First-principles data

| formula | space group | functional | remark | result |
|---|---|---|---|---|
| Fe1 Ge1 Y1 | I4/mmm, #139 | SevenNet-l3i5 (machine-learned potential) | - | shear modulus (Hill average) 40.50 GPa; Young's modulus (Hill average) 105.5 GPa; elastic constant C11 179.0 GPa; elastic constant C12 75.37 GPa; elastic constant C13 68.00 GPa; elastic constant C33 86.61 GPa |
| Ag1 Al2 Au2 Mg1 | P-3m1, #164 | PET-MAD-S 1.6 (machine-learned potential) | - | shear modulus (Hill average) 32.57 GPa; Young's modulus (Hill average) 87.82 GPa; elastic constant C11 176.6 GPa; elastic constant C12 87.27 GPa; elastic constant C13 65.97 GPa; elastic constant C33 110.9 GPa |
| Au2 Cu3 Pd3 | Cmmm, #65 | PET-OMAD-S (machine-learned potential) | - | shear modulus (Hill average) 49.40 GPa; Young's modulus (Hill average) 135.1 GPa; highest zone-centre vibration of the computed cell 218.8 cm⁻¹; Poisson's ratio (Hill average) 0.367; longitudinal speed of sound in a polycrystal 4.185 km/s; transverse speed of sound in a polycrystal 1.919 km/s |
| RuPd2NiGe2 | P42/nmc | PET-OMat-S (machine-learned potential) | - | shear modulus (Hill average) 37.41 GPa; Young's modulus (Hill average) 104.0 GPa; elastic constant C11 177.6 GPa; elastic constant C12 128.4 GPa; elastic constant C13 142.1 GPa; elastic constant C33 271.0 GPa |
| Co1 Nb5 Pt1 Ru5 | Imm2, #44 | SevenNet-0 (machine-learned potential) | doubtful: it relaxed to a cell whose proportions differ from the given one's by over 8% | shear modulus (Hill average) 22.97 GPa; Young's modulus (Hill average) 66.23 GPa; highest zone-centre vibration of the computed cell 187.6 cm⁻¹; energy of mixing from Nb5Ru6Pt and Nb5Co6Pt in the Immm structure 3.786 meV/atom; Poisson's ratio (Hill average) 0.442; longitudinal speed of sound in a polycrystal 4.513 km/s |
| Ge1 O4 Zr1 | I4_1/amd, #141 | rigid-ion Morse (force field) | - | shear modulus (Hill average) 73.38 GPa; Young's modulus (Hill average) 199.3 GPa; elastic constant C11 426.9 GPa; elastic constant C12 164.8 GPa; elastic constant C13 132.4 GPa; elastic constant C33 394.2 GPa |
| Mo2 Ta1 W1 | P4/mmm, #123 | PET-MAD-S 1.6 (machine-learned potential) | - | shear modulus (Hill average) 98.40 GPa; Young's modulus (Hill average) 253.2 GPa; elastic constant C11 346.6 GPa; elastic constant C12 123.8 GPa; elastic constant C13 128.1 GPa; elastic constant C33 328.8 GPa |
| Co1 Fe1 Ni5 Pt1 | Immm, #71 | MACE-MPA-0 (machine-learned potential) | - | shear modulus (Hill average) 106.2 GPa; Young's modulus (Hill average) 274.2 GPa; highest zone-centre vibration of the computed cell 281.1 cm⁻¹; energy of mixing from FeCoPt6 and FeCoNi6 in the Fm-3m structure -10.66 meV/atom; Poisson's ratio (Hill average) 0.291; longitudinal speed of sound in a polycrystal 5.827 km/s |
| Co3 Ni1 Rh2 | C2/m, #12 | SevenNet-l3i5 (machine-learned potential) | - | shear modulus (Hill average) 93.13 GPa; Young's modulus (Hill average) 245.2 GPa; Poisson's ratio (Hill average) 0.317; longitudinal speed of sound in a polycrystal 5.883 km/s; transverse speed of sound in a polycrystal 3.048 km/s; elastic Debye temperature 441.4 K |
| Ga5N3Se2S | Pmm2 | PET-OMAD-S (machine-learned potential) | - | shear modulus (Hill average) 60.52 GPa; Young's modulus (Hill average) 151.0 GPa; highest zone-centre vibration of the computed cell 609.2 cm⁻¹; energy of mixing from Ga5N3Se3 and Ga5N3S3 in the Pmm2 structure 17.30 meV/atom; Poisson's ratio (Hill average) 0.247; longitudinal speed of sound in a polycrystal 5.659 km/s |
| Ag12 Al1 Ga1 In2 | I4/mmm, #139 | PET-MAD-S 1.6 (machine-learned potential) | - | shear modulus (Hill average) 17.90 GPa; Young's modulus (Hill average) 49.87 GPa; highest zone-centre vibration of the computed cell 199.0 cm⁻¹; energy of mixing from InAg6Al and InAg6Ga in the P4/mmm structure 0.041 meV/atom; Poisson's ratio (Hill average) 0.393; longitudinal speed of sound in a polycrystal 3.266 km/s |
| Hg8 S3 Se6 Te3 Zn4 | Cm, #8 | PET-MAD-S 1.6 (machine-learned potential) | - | shear modulus (Hill average) 15.89 GPa; Young's modulus (Hill average) 42.68 GPa; highest zone-centre vibration of the computed cell 263.1 cm⁻¹; energy of mixing from Hg4Zn2Se3Te3 and Hg4Zn2Se3S3 in the P3m1 structure 3.698 meV/atom; Poisson's ratio (Hill average) 0.343; longitudinal speed of sound in a polycrystal 3.074 km/s |